wurtzite BeTe (space group P63mc), -1.5% biaxial strain in the (0001) plane; PET-MAD-S 1.6 (machine-learned potential); volume 22.2 Å^3/atom
K<sub>3</sub>NbO<sub>8</sub> (space group I-42m, no. 121); DFT-PBE; volume 16.0 Å^3/atom
zinc-blende GaSb (space group F-43m); DFT-PBE; volume 30.0 Å^3/atom
P<sub>2</sub>TeO<sub>8</sub> (space group Pnnm, no. 58), started as Pnnm; PBE+D3(BJ); volume 12.3 Å^3/atom